Simulation summary

HSE06 (relaxed in HSE06) + transition-state theory with r2SCAN prefactors run on interstitial H in amorphous In-Ga-Zn oxide (In:Ga:Zn = 1:4:1), mean over sites (remark: a learned potential made the glass; not checked against measurements; in r2SCAN it would probably ionise first at some sites; a larger cell would probably lower r2SCAN's barrier at some sites) finished: log10 k_hop(100 °C) in s⁻¹, minimum-E_a transfer of H from a metal cation to a lattice oxygen giving OH, charge state -1 = -2.5, log10 k_hop(250 °C) in s⁻¹, minimum-E_a transfer of H from a metal cation to a lattice oxygen giving OH, charge state -1 = 2.0
HSE06 + transition-state theory with r2SCAN prefactors run on O interstitial defect in a low-density amorphous InGaZnO4 network (5.24 g cm⁻³), mean over sites (remark: a learned potential made the glass; not checked against measurements; it may sooner change its charge at most sites; a lower hop is often missed) finished: log10 Γ for the lowest-barrier hop of the O–O bond onto a different pair of O, Γ in s⁻¹, q = 0, 100 °C = -6.4, log10 Γ for the lowest-barrier hop of the O–O bond onto a different pair of O, Γ in s⁻¹, q = 0, 250 °C = -0.8, log10 Γ for the lowest-barrier hop of the O–O bond onto a different pair of O, Γ in s⁻¹, q = 0, 400 °C = 2.3
r2SCAN + transition-state theory run on substitutional chlorine impurity (Cl_O) in amorphous In-Ga-Zn-O of composition In:Ga:Zn = 3:2:1, mean over sites (remark: a learned potential made the glass; not checked against measurements; a lower hop is often missed; one hop doesn't show how mobile it is) finished: log10 of the Cl hopping rate in s⁻¹ over the lowest barrier, charge state +1, at 100 °C = -9.8, log10 of the Cl hopping rate in s⁻¹ over the lowest barrier, charge state +1, at 250 °C = -3.2, log10 of the Cl hopping rate in s⁻¹ over the lowest barrier, charge state +1, at 400 °C = 0.5
DD-PBE0 + transition-state theory with r2SCAN prefactors run on interstitial F in amorphous In-Ga-Zn oxide (In:Ga:Zn = 1:1:4), mean over sites (remark: a learned potential made the glass; not checked against measurements; a lower hop is often missed; one hop doesn't show how mobile it is) finished: log10 of the F hopping rate in s⁻¹ over the lowest barrier, charge state -1, at 100 °C = 1.7, log10 of the F hopping rate in s⁻¹ over the lowest barrier, charge state -1, at 250 °C = 4.8, log10 of the F hopping rate in s⁻¹ over the lowest barrier, charge state -1, at 400 °C = 6.6
r2SCAN + transition-state theory run on an O vacancy in amorphous In-Ga-Zn oxide (In:Ga:Zn = 2:1:3), mean over sites (remark: a learned potential made the glass; not checked against measurements) finished: log10 of the vacancy hop rate (s⁻¹), lowest-barrier hop, charge state +2, 100 °C = 5.0, log10 of the vacancy hop rate (s⁻¹), lowest-barrier hop, charge state +2, 250 °C = 7.2